Calculated properties

DFT-r2SCAN predicts that the In–vacancy pair (V(Si)–In(Si)) in silicon-I (minimum-energy configuration at every charge state) has a relaxation volume in charge state +1 with the Fermi level at the valence band maximum of -11.0 Å3, a V_rel (q = +1, EF = CBM) of -13.9 Å3, a dΔE_f/dε for (001) in-plane biaxial strain (positive in tension), q = +1, εF = 0 at the VBM of 85 meV/%, a minimum ∂E_form/∂ε over orientations, uniaxial tension along [110] with lateral relaxation, charge state +1, Fermi level at Ev of -1 meV/% and a formation energy change per unit tensile strain under [110] uniaxial stress, highest value over orientations, q = +1, EF at the valence band maximum of 80 meV/%. RPBE gives the Ti–vacancy pair (V(Co)–Ti(Co)) in hcp cobalt (space group No. 194) (minimum-energy geometry along the jump path) (remark: a rival form or path lies close; this method missed its lab check) a relaxation volume ΔV_rel of 0.3 Å3. DFT-HSE06 gives In on Ga's site next to a vacancy of Ga in wurtzite GaN (space group P63mc) (in the lowest form on its migration path) (remark: a rival form or path lies close; not checked against measurements) a relaxation volume in charge state -3 with the Fermi level at the valence band maximum of 12.1 Å3 and a V_rel (q = -3, EF = CBM) of -6.2 Å3. DFT-HSE06 predicts that Al on Si's site in beta-Si3N4 (space group P63/m) (in its lowest form at each charge) (remark: not checked against measurements) has a relaxation volume in charge state -1 with the Fermi level at the valence band maximum of 4.7 Å3, a V_rel (q = -1, EF = CBM) of 2.5 Å3, a dΔE_f/dε for (001) in-plane biaxial strain (positive in tension), q = -1, εF = 0 at the VBM of -98 meV/%, a minimum ∂E_form/∂ε over orientations, uniaxial tension along [100] with lateral relaxation, charge state -1, Fermi level at Ev of -42 meV/% and a formation energy change per unit tensile strain under [100] uniaxial stress, highest value over orientations, q = -1, EF at the valence band maximum of -12 meV/%.